Computed values

With HSE06+D3(BJ), we obtain for AgH4C2N3O2 (P21/c) (remark: doubtful) a reciprocal of the direction-averaged inverse hole effective mass of 4.036 m0.

Calculations on wurtzite GaP (No. 186) with PBEsol+D3 yield a reciprocal of the direction-averaged inverse hole effective mass of 0.255 m0. When GaP (sphalerite, F-43m) is measured, the hole mass is 0.67 m_e.

With r2SCAN+D4, we obtain for C18H14O2Se2 (P-1) (+1.5% biaxial strain in the (001) plane) a reciprocal of the direction-averaged inverse hole effective mass of 1.309 m0, a strain energy Es of 0.256 meV atom⁻¹ and an average in-plane stress (tensile positive) of 0.235 GPa.

With GLLB-SC, we obtain for quartz-type GeO2 (-0.75% [1-100] uniaxial strain) (remark: doubtful) a reciprocal of the direction-averaged inverse hole effective mass of 5.290 m0.